As measured, unstrained CaSb2O6 (layered structure, P-31m) has a band gap of 3.6 eV. HSE06@PBE gives PbSb2O6-type CaSb2O6 (space group P-31m) (+0.75% uniaxial strain along [1-100]) a calculated band gap of 4.59 eV.
LDA gives K5AgS3 (space group P-62m) (remark: doubtful) a harmonic mean of the directional hole effective masses of 3.889 m_e.
r²SCAN predicts that Mg2Zn3O5 (space group Cm) (+1.2% biaxial strain in the (001) plane) has a cell length a of 10.80 Å, a cell parameter along the b axis of 3.271 Å, a c lattice constant of 7.881 Å, a ρ of 4.523 g/cm^3, a mean NN distance of 1.972 Å and a shortest O–neighbor distance in the first coordination shell of 1.962 Å.
When Ga2O3 (C2/m) is measured, the band gap is 4.7 eV (approximate value). HSE06@PBE gives Rh2O3(II)-type Ga2O3 a calculated band gap of 4.14 eV.
PBE gives HfNbGe2Si2 (space group C2) a calculated band gap of 0.00 eV.
AM05 gives orthorhombic La2TiO5 (+2.4% uniaxial strain along [100]) a calculated E_g (direct) of 3.491 eV.
In the lab, unstrained SiC (phase not stated) shows a hole mass of 1 m_e. LAK predicts that 27R-SiC (+3% biaxial strain in the (0001) plane) has a harmonic mean of the directional hole effective masses of 0.507 m_e.
HSE06 predicts that TiSF2 (space group P4/mmm) has a calculated E_g (direct) of 0.713 eV.
PBE predicts that TaWCo6 (space group P-6m2) has a magnetic moment per atom of 0.23 μ_B/atom.
PBEsol gives ThCr2Si2-type LaPd2As2 (remark: doubtful: it includes the strain energy of another functional's geometry) a heat of formation of -0.92 eV atom⁻¹.
GFN1-xTB (tight binding) predicts that SnSi6C7 (space group R3m) (-1.5% uniaxial strain along [0001]) has a harmonic mean of the directional hole effective masses of 1.824 m_e.
PBE predicts that TiSi2O6 (space group C222) (+3% biaxial strain in the (001) plane) has a cell length a of 5.356 Å, a cell parameter along the b axis of 9.799 Å, a c lattice constant of 5.648 Å, a ρ of 2.241 g/cm^3, a mean NN distance of 1.666 Å and a shortest Si–neighbor distance in the first coordination shell of 1.644 Å.